First-principles data

1. amorphous SiO2 with 4.1 F per nm², surface Si atom (bonded to 4 O, and to N of the adsorbate; 3.0 Å below the adsorbate-free surface's top heavy atom) beside intact adsorbed (3-aminopropyl)triethoxysilane, coverage 0.69 per nm²: PBEsol ΔSCF on r²SCAN+rVV10 geometries (remark: its lab check passed, but had no case like this; one small patch, and a learned potential made the glass; the surface is metastable, as it has a lower form) Si 2p3/2 core-level binding energy (CLBE, from the surface's pre-adsorption vacuum level, aligned to one measured peak) 108.99 eV, Si 2p3/2 binding energy shift relative to the substrate peak -0.26 eV
2. amorphous Si3N4 with 4.3 NH2 and 4.3 NH per nm², Si atom (in a molecule with no bond to the surface; bonded to N and 3 C) of intact adsorbed SiMe3(NMe2), coverage 0.86 per nm²: HSE06 ΔSCF on r²SCAN+rVV10 geometries (remark: its lab check passed, but had no case like this; one small patch, and a learned potential made the glass; the surface is metastable, as it has a lower form) Si 2p3/2 core-level binding energy (CLBE, from the surface's pre-adsorption vacuum level, aligned to one measured peak) 105.28 eV, Si 2p3/2 binding energy shift relative to the substrate peak 0.01 eV
3. clean NiSi(010) slab (Miller indices referred to the Pnma cell with b shortest), surface Si atom (bonded to 4 Ni and Si, and to Hf and I of the adsorbate; 0.1 Å below the adsorbate-free surface's top heavy atom) beside intact adsorbed HfI4, coverage 0.89 per nm²: RPBE ΔSCF on r²SCAN+rVV10 geometries (remark: its lab check passed, but had no case like this; the thin slab distorts; the surface is metastable, as it has a lower form; partly dissociated, with a bond stretched by over 18%; at best metastable, as a reacted form is lower) Si 2p3/2 core-level binding energy (CLBE, Fermi-level reference, aligned to one measured peak) 99.42 eV, Si 2p3/2 binding energy shift relative to the substrate peak -0.26 eV